Computed values

crystal  symmetry  case  method  result
tetragonal LiCoAs  No. 129  double counting: fixed, kelvin: 600  PBEsol+DMFT at 600 K with a fixed double counting, paramagnetic  E_g (DMFT, paramagnetic) 0.0 eV; DMFT mass enhancement 1.40; DMFT Sommerfeld coefficient C_el/T per formula unit 10.3 mJ/(mol K²); largest PM-state long-lived site magnetic moment along one axis calculated with DMFT 0.30 Bohr magnetons; largest single-axis instantaneous local moment from dynamical mean-field theory 1.43 Bohr magnetons
triclinic MgWMo2Se6  No. 2  treated as non-magnetic  r²SCAN+rVV10  calculated E_gap 0.43 eV
monoclinic Y2VTe5  No. 5  -  r²SCAN+rVV10  heat of formation -1.21 eV atom⁻¹
tetragonal MgV2Se4  No. 119  -  r²SCAN+rVV10  V/N 21.9 Å³/atom
triclinic ZnAl2SnO6  No. 2  -  r²SCAN+rVV10  net magnetization 0.00 μB/atom
Sn4Si  I41/a  -  r2SCAN meta-GGA  net magnetization 0.00 μB/atom
triclinic Tl2Hg3PoTe3  No. 2  -  r²SCAN+rVV10  calculated E_gap 0.70 eV
cubic Y3AcAu4Sn4  No. 215  -  r2SCAN meta-GGA  shear modulus of elasticity 36 GPa; Young modulus 95 GPa